Computed values

According to DD-PBE0 on HSE06 geometries, interstitial O in monoclinic ZrO2 [P21/c] (charge -1, spin 1/2, about C1 symmetry, nucleus: Zr with 8 O at 2.07 to 2.36 Å, 2.21 Å from the atom with the most spin) (remark: this charge is never the stable one; the isotropic part lacks core polarization) has a Zr-91 spin-dipolar hyperfine constant A_dip (A∥ = A_iso + 2A_dip) of 0.45 MHz.

According to DD-PBE0 on HSE06 geometries, a substitutional Al impurity at the Hf site in ordered Hf0.5Zr0.5O2 [Pc, monoclinic] (polar orthorhombic phase, Hf and Zr in alternate (001) planes, charge 0, spin 1/2, about C1 symmetry, nucleus: Zr with 7 O at 2.01 to 2.40 Å, 2.4 Å from the atom with the most spin) (remark: a lower, rearranged state exists; the isotropic part lacks core polarization) has a Zr-91 spin-dipolar hyperfine constant A_dip (A∥ = A_iso + 2A_dip) of -0.38 MHz.